First-principles data

According to HSE06, the Ga(Al)–C(O) pair in corundum (aluminium oxide) (charge 0, spin 1, about C1 symmetry, nucleus: Al with 5 O at 1.83 to 2.06 Å and 1 C at 2.08 Å, 2.08 Å from the atom with the most spin) (remark: the isotropic part lacks core polarization) has a ²⁷Al isotropic hyperfine coupling constant of 33.1 MHz and an axial part b of the aluminum-27 hyperfine interaction (A∥ = A_iso + 2b) of 6.01 MHz.
According to DD-PBE0 on HSE06 geometries, C on N's site next to Ga on Al's site in wurtzite AlN (P63mc) (charge 0, spin 1/2, about C1 symmetry, nucleus: Al with 3 N at 1.87 to 1.89 Å and 1 C at 2.04 Å, 2.04 Å from the atom with the most spin) (remark: the isotropic part lacks core polarization) has a ²⁷Al isotropic hyperfine coupling constant of 55.4 MHz and an axial part b of the aluminum-27 hyperfine interaction (A∥ = A_iso + 2b) of 18.9 MHz.